Mo(110) surface with a 1/2 ML (2×1) oxygen overlayer in threefold sites, surface Mo atom (bonded to O and 10 Mo, and to Cl of the adsorbate; 1.1 Å below the adsorbate-free surface's top heavy atom; one of 4 alike) beside reacted WCl5 (split into Cl4W (on Mo and O) and Cl (on Mo)), adsorption density 0.89 nm⁻² by r2SCAN ΔSCF on r2SCAN+rVV10 geometries (remark: its lab check passed, but had no case like this; other products may be lower) → Mo 3d5/2 binding energy (referenced to the Fermi level, calibrated to one measured line) 228.09 eV, Mo 3d5/2 binding energy shift relative to the substrate peak 0.20 eV, Mo 3d5/2 core-level shift excluding final-state screening, relative to the same line of the substrate 0.35 eV, Mo 3d5/2 XPS shift due to final-state effects, measured from the substrate's own peak -0.15 eV